DFT results

Q: What does HSE06 give for Pd$_{2}$Nb in Fmmm?
A: The calculated E$_{gap}$ is 0.00 eV.

Q: What does r2SCAN+D3(BJ) give for Al$_{3}$InP$_{2}$As$_{2}$ in R3m (at 4 GPa)?
A: The calculated E$_{gap}$ is 1.53 eV.

Task: estimate the SCAN result for AuPdCa$_{2}$P$_{2}$ in P-6m2.
Answer: calculated E$_{gap}$ 0.00 eV

Q: What does WC give for ZnAu$_{2}$Pt in P4/mmm?
A: The calculated E$_{gap}$ is 0.00 eV.

Q: What does r²SCAN give for Ga$_{3}$AlCa$_{4}$O$_{10}$ in Fmm2?
A: The calculated E$_{gap}$ is 3.38 eV.

Task: estimate the WC result for CuSrBaO$_{2}$Se in I4/mmm (+1.5% biaxial strain in the (001) plane, other dimensions held).
Answer: calculated E$_{gap}$ 0.00 eV

Q: What does HSE06 give for Sn$_{3}$Ge$_{4}$C in P3m1 (+2% uniaxial strain along [0001], other dimensions held)?
A: The calculated E$_{gap}$ is 0.00 eV.

Task: estimate the PBEsol+U result for Ga$_{3}$GdO$_{6}$ in R3.
Answer: calculated E$_{gap}$ 2.73 eV

Q: What does r2SCAN+D3(BJ)+SOC give for Ga$_{2}$In$_{3}$P$_{3}$Sb$_{2}$ in R3m (+3% uniaxial strain along [1-100], other dimensions held)?
A: The calculated E$_{gap}$ is 0.00 eV.

Q: What does WC give for ZnRu$_{2}$V in P4/mmm (at 8 GPa)?
A: The calculated E$_{gap}$ is 0.00 eV.

Task: estimate the GW (G₀W₀@HSE06) result for AlGa$_{3}$Sb$_{2}$As$_{2}$ in Amm2.
Answer: calculated E$_{gap}$ 0.99 eV

Q: What does r2SCAN0 give for HgCd$_{4}$S$_{3}$Se$_{2}$ in Imm2?
A: The calculated E$_{gap}$ is 2.26 eV.